* clean AlN(10-10) surface, Al atom (in AlCl2; bonded to 2 Cl, and to 2 N and Al of the surface) of reacted AlCl3 (split into AlCl2 (on Al and N) and Cl (on Al)), coverage 1.08 per nm²: r2SCAN+rVV10 (remark: other products may be lower) Al-Cl bond length (min) 2.15 Å, longest Al–Cl bond 2.24 Å, minimum adsorbate–substrate bond length d(Al–N) 1.89 Å, distance from Al to the farthest surface N atom bonded to it 1.91 Å, distance from Al to the surface Al atom it is bonded to 2.44 Å, height above the topmost non-hydrogen atom of the adsorbate-free surface 1.3 Å